Computed values

When Pd in solid solution in NbC (#225) (chemical potentials bounded by the elemental phases or spontaneous vacancy formation, competing compounds not considered) is calculated with optB86b-vdW on r²SCAN geometries (remark: the same calculation in r2SCAN missed its lab check; this route is in doubt), the Q (V_Nb mechanism, equilibrium, Nb-rich, from the most stable site) is 7.94 eV, the Q (V_C mechanism, equilibrium, Nb-rich, from the most stable site) is 3.02 eV, the Q (V_Nb mechanism, equilibrium, C-rich, from the most stable site) is 7.57 eV and the Q (V_C mechanism, equilibrium, C-rich, from the most stable site) is 3.14 eV.